Simulation summary

## RbSb2S4 (P-1)
r²SCAN+rVV10 results
n-type DOS effective mass: 0.94 m_0
conduction band effective density of states N_c at 300 K: 2.3e+19 cm⁻³
energy separation to the next conduction band: 0.38 eV
hole eff. mass: 1.2 m_0
m_dh*: 1.5 m_0
valence band effective density of states N_v at 300 K: 4.5e+19 cm⁻³

## Ca3SbP (Pmmn)
r²SCAN+rVV10 results
ΔH_f: -1.28 eV per atom

## ScNi4Pt (F-43m)
DFT (r2SCAN) results
electric field gradient V_zz at Sc: 0.00 ×10²¹ V/m²
electric field gradient V_zz at Ni: 1.39 ×10²¹ V/m²
asymmetry parameter η of the Ni EFG tensor: 0.00
magnitude of the Ni quadrupole coupling constant: 5.44 MHz
maximum nickel nuclear quadrupole resonance (NQR) frequency: 2.72 MHz
electric field gradient V_zz at Pt: 0.00 ×10²¹ V/m²

## CsLaO2 (P63/mmc)
DFT (r2SCAN) results
volume per atom: 21.1 Å3/atom

## Hf4CoZn3 (P4/mmm)
DFT (r2SCAN) results
Drude plasma frequency: 2.54 eV
Fermi-surface rms average of v_F: 2.49 ×10⁵ m/s
figure of merit ρ_0λ: 22.5 ×10⁻¹⁶ Ω m²
minimum plasma frequency: 2.01 eV
maximum plasma frequency: 2.77 eV
resistivity–mean free path product along the best axis: 19.7 ×10⁻¹⁶ Ω m²

## In2MoTi5 (I4/mmm)
DFT (r2SCAN) results
Drude plasma frequency: 1.92 eV
Fermi-surface rms average of v_F: 2.12 ×10⁵ m/s
figure of merit ρ_0λ: 31.5 ×10⁻¹⁶ Ω m²
minimum plasma frequency: 1.82 eV
maximum plasma frequency: 2.10 eV
resistivity–mean free path product along the best axis: 23.9 ×10⁻¹⁶ Ω m²

## ZnHf4 (I4/mmm)
DFT (r2SCAN) results
unscreened Drude plasma energy: 3.86 eV
minimum unscreened plasma energy over polarizations: 2.48 eV
lowest-energy plasmon: 16.50 eV
fraction of incident sunlight absorbed by an opaque specimen: 44 %
T_lum (film thickness 10 nm): 27 %
hyperbolic spectral bandwidth Δ(ħω): 0.00 eV

## AuCuK4Sb2 (C2/m)
r²SCAN+rVV10 results
magnitude of the Cu quadrupole coupling constant: 41.4 MHz
maximum copper nuclear quadrupole resonance (NQR) frequency: 20.7 MHz
electric field gradient V_zz at Sb: 13.0 ×10²¹ V/m²
asymmetry parameter η of the Sb EFG tensor: 0.24
magnitude of the Sb quadrupole coupling constant: 171 MHz
maximum antimony nuclear quadrupole resonance (NQR) frequency: 50.7 MHz